Q: What does r2SCAN+rVV10 give for P63/mmc BaNiO3(11-20) on I4/mmm Ba2HfS4(001)?
A: The work of separation is 0.849 J/m², the shortest distance across is 2.55 Å and the interface dipole is -0.00335 eV.

Q: What does HSE give for orthorhombic ZnGeN2 (space group Pna21, no. 33)?
A: The complexity factor of the holes in HSE06 is 1.4, the hole mass in HSE06, in the lightest direction is 0.75 mₑ, the hole mass in HSE06, in the heaviest direction is 2.17 mₑ, the least vertical distance from the holes' band to the next, near its edge, in HSE06 is 0.02 eV, the assured complexity factor of the holes in HSE06 is 1.4 and the assured density-of-states mass of the holes in HSE06 is 1.57 mₑ.